Within r2SCAN meta-GGA, Ti2Co3Ni3 (P63/mmc) is found to have a total magnetic moment per atom of 0.4 μB/atom.
tetragonal Ta2WPd (P4/nmm, no. 129) was studied in r2SCAN meta-GGA, where its total magnetic moment per atom equals 0.0 μB/atom.
Zr19Te20 (R3m) was studied in r2SCAN meta-GGA, where its total magnetic moment per atom equals 0.0 μB/atom.
monoclinic CsIn2GaTh3Te3 (C2/m, no. 12) was studied in r2SCAN+rVV10, where its total magnetic moment per atom equals 0.0 μB/atom.